Calculated properties

La2CuO4 (Cmce), [001]–[100] shear strain: +1.5% by r2SCAN meta-GGA -> mean NN distance 2.147 Å, shortest Cu–neighbor distance in the first coordination shell 1.897 Å, maximum first-shell bond length around copper 1.924 Å
RuSb (Pnma), +2.4% equibiaxial strain in (010), other strain components zero by r2SCAN meta-GGA -> mean NN distance 2.655 Å, shortest Sb–neighbor distance in the first coordination shell 2.655 Å, maximum first-shell bond length around antimony 2.773 Å
Rb3VSeTe3 (R3m), fixed Rb3NbSeTe3 cell by r2SCAN meta-GGA -> mean NN distance 2.775 Å, V-site bond length averaged over the 4 nearest neighbours 2.459 Å
La3Mg4Y (P4/mmm), fixed Sr3Mg4Y cell by GGA-PBEsol -> mean NN distance 3.471 Å, La-site bond length averaged over the 14 nearest neighbours 3.750 Å
ScBr2I (C2/m), +2.4% biaxial strain in the (001) plane, other dimensions held by HSE06+D3 -> mean NN distance 2.723 Å, shortest I–neighbor distance in the first coordination shell 2.897 Å, maximum first-shell bond length around iodine 2.897 Å
Ru2RhNi2Ga5 (R-3m), fixed Ru2RhNi2Al5 cell by r2SCAN meta-GGA -> mean NN distance 2.494 Å, Ga-site bond distance averaged over the first neighbor shell 2.695 Å
Ti2AuAl (I4/mmm), on the lattice of Hf2AuAl by r2SCAN meta-GGA -> mean NN distance 2.963 Å, Ti-site bond length averaged over the 12 nearest neighbours 2.975 Å
SnGeBi4Se8, sheet, +4% biaxial strain in its plane by r2SCAN+D3(BJ) -> mean NN distance 2.847 Å, vertical distance between the top and bottom atoms 10.41 Å, shortest Bi–neighbor distance in the first coordination shell 2.864 Å, maximum first-shell bond length around bismuth 3.114 Å
A15 Nb3Sn, +3% equibiaxial strain in (001), other strain components zero by r2SCAN meta-GGA -> mean NN distance 2.734 Å, shortest Nb–neighbor distance in the first coordination shell 2.640 Å, maximum first-shell bond length around niobium 3.347 Å
Ba2Ag4Sn3P (P-4m2), +3% shear strain between [110] and [001] by r2SCAN meta-GGA -> mean NN distance 2.921 Å, shortest Ag–neighbor distance in the first coordination shell 2.731 Å, maximum first-shell bond length around silver 2.805 Å
C10H10Ru (Pnma), +1.5% shear strain between [100] and [001] by HSE06+D3 -> mean NN distance 1.131 Å, shortest Ru–neighbor distance in the first coordination shell 2.170 Å, maximum first-shell bond length around ruthenium 2.178 Å
HgInAs (C2/m), +2.4% uniaxial deformation along [001], cell otherwise fixed by GGA-PBEsol -> mean NN distance 2.796 Å, shortest As–neighbor distance in the first coordination shell 2.609 Å, maximum first-shell bond length around arsenic 3.300 Å